Cu (111), bare, reaction CoCp2 → Co(C5H5)* + C5H5* (CoCp2 = bis(cyclopentadienyl)cobalt), cell footprint 0.88 nm², gas pressure set to 10 Pa / transition-state theory on r2SCAN+rVV10 (remark: this method missed its lab check on sticking probabilities; a higher saddle may lie on the way; an unconfirmed saddle; with estimated vibrations) / log10 A (s⁻¹), reaction from the adsorbed state, 250 °C: 13.3 / log10 k_fwd (k_fwd in s⁻¹, adsorbed reactant) at 250 °C: 1.8
atomic H adsorbed on 4H-SiC(000-1), with one H on each top C atom, coverage 1.02 per nm² / r2SCAN+rVV10 (remark: not checked against measurements) / adsorption energy E_ads (negative = exothermic): -0.08 eV / binding energy relative to ½ H₂ (negative = more stable than ½ H₂): 2.25 eV